crystal & case & method & remark & Arrhenius activation energy of the reaction from the adsorbed state (250 °C) [eV] & log10 of the prefactor of the reaction from the adsorbed state in s⁻¹ (250 °C) & log10 of the rate constant of the reaction from the adsorbed state in s⁻¹ (250 °C) & log10 of the reverse rate constant in s⁻¹ (250 °C) & Arrhenius activation energy of desorption of the gaseous product (250 °C) [eV] & log10 of the prefactor of desorption of the gaseous product in s⁻¹ (250 °C) \\
\hline
methyl-terminated amorphous SiO₂ with residual OH (2.8 Si-CH₃ and 1.4 OH per nm²), a model of SiOCH & reaction [C4H9O3P]H* + RuCp2 → [C4H9O3P]Ru(C5H5)* + CpH (RuCp2 = bis(cyclopentadienyl)ruthenium) at a full inhibitor layer of butylphosphonic acid (bound by BuPO3H2 + OH* → PC4H10O3* + H2O; 0.7 per nm²), A = 1.45 nm², P = 10 Pa & transition-state theory on r2SCAN+rVV10 & not checked against measurements; one patch of a glass that a learned potential made; the slab may have a lower form; with estimated vibrations & 2.08 & 12.0 & -8.0 & 5.7 & 1.15 & 18.6 \\